Computed values

Q: What does r2SCAN give for Pt9B (R3m)?
A: The density ρ is 20.21 g/cm^3, the E_coh is 5.78 eV/atom and the N(E_F) is 1.32 per eV per atom.